Simulation summary

| compound | system | functional | remark | solute segregation energy, referenced to a substitutional site in bulk Ru (negative values favour segregation) [eV] |
|---|---|---|---|---|
| hcp Ru (10-11)[1-210] symmetric tilt grain boundary containing Zn | replacing ruthenium 1.9 Å from the grain-boundary plane, one solute atom for every 0.66 nm² | DFT-r2SCAN | this method missed its lab check | -0.21 |